m-HfO2, Zr–Sc complex (Zr_Hf–Sc_Hf), charge +1, spin 1, about C1 symmetry, nucleus: Sc with 7 O at 2.11 to 2.21 Å, part of the defect, 2.16 Å from the atom with the most spin; DD-PBE0 on HSE06 geometries; ∫(ρ↑ − ρ↓) dV over the atom's Voronoi cell -0.015 electrons
wurtzite AlN in P63mc, O on N's site next to Zr on Al's site, charge -1, spin 1/2, about Cs symmetry, nucleus: Al with 4 N at 1.87 to 1.89 Å, 2.95 Å from the atom with the most spin, mean of 2 alike; PBEsol on HSE06 geometries; ∫(ρ↑ − ρ↓) dV over the atom's Voronoi cell 0.032 electrons